Calculated properties

lithium chromium chloride (Li$_{2}$CrCl$_{4}$) [#15], Li-site K ($\mathrm{K_{Li}}$) (6-fold site), 1 out of 8 by PBEsol (remark: not the ground state) -> theoretical largest energy gap near the Fermi level 0.665 eV, theoretical E$_{gap}$ (HOMO-LUMO) 0.539 eV
lead tin sulfide (Pb$_{5}$Sn$_{3}$S$_{8}$) [#25], neutral S-site vacancy ($\mathrm{V_{S}}$) (site 2 of 6), periodic cell with 32 atoms by HSE06 (remark: doubtful: the cells may differ in a second way, such as a distortion that only some of them made, so their differences needn't come from the stated change) -> theoretical largest energy gap near the Fermi level 0.362 eV, theoretical E$_{gap}$ (HOMO-LUMO) 0.362 eV